Compound & Case & Method & Remark & net GPC (W, 100 °C) [atoms/nm²] & net GPC (W, 200 °C) [atoms/nm²] \\
\hline
three-step thermal ALD of W on W(110): W((CH3)3CN)2(N(CH3)2)2, O2, CH3OH, in that order & doses: 10 Pa for 2 s then 100 Pa for 10 s then 100 Pa for 10 s, with 5 s purges & a mean-field microkinetic model on optB88-vdW//rev-vdW-DF2 (worse than guessing on published processes) & this model missed its lab check; the model has no sink for the precursor's carbon, so any that stays limits growth; saturation is unsure, as dense layers rebuild the surface; no growth of W, with solid W17O47 favoured; that may be false, as this functional puts deposition too far uphill & 0.00 & 0.00 \\